DFT results

formula  case  functional  remark  result
Al(N(CH3)2)(CH3)2 adsorbed on Mo(111)  -  rev-vdW-DF2  this method missed its lab check  surface binding energy of the adsorbate, Eb (negative if bound) -3.56 eV; ΔE_form (ref. Al(s), CH4(g), NH3(g), H2(g)) -0.72 eV
CH3F adsorbed on Co/Si-terminated CoSi(100)  -  r2SCAN+rVV10//rev-vdW-DF2  the same calculation in rev-vdW-DF2 missed its lab check; the slab's lower magnetic state isn't used  surface binding energy of the adsorbate, Eb (negative if bound) -0.49 eV; ΔEf (vs. CH4(g), HF(g), H2(g)) 0.71 eV
MeOH adsorbed on fluorinated α-Al2O3(0001), with 15.3 bridging F per nm²  coverage 0.73 per nm², intact  RPBE-D3//r2SCAN+rVV10  not checked against measurements  adsorption energy, negative when adsorption is favourable -0.19 eV
Al(NMe2)3 adsorbed on α-cristobalite SiO2(101) with 2.4 OSiMe3 and 2.4 OH per nm²  coverage 0.61 per nm², intact  HSE06-D3//r2SCAN+rVV10  not checked against measurements; distant slab atoms move, so it may depend on the cell's size; one of several forms of this termination; counts from the monomer, though the vapour can be largely dimers  adsorption energy, negative when adsorption is favourable -0.91 eV